* Sn₄S₇Se in P1, neutral Se-on-Sn antisite defect (SeSn) (site 4 of 4), 24-atom supercell, elemental reference states: r2SCAN+D3(BJ) energy of formation 2.51 eV
* WMoCuAl5 in P4/mmm, neutral Cu-on-W antisite, 32-atom cell, from the pure elements: DFT-PBE (remark: doubtful: it includes the strain energy of another functional's geometry) energy of formation 0.64 eV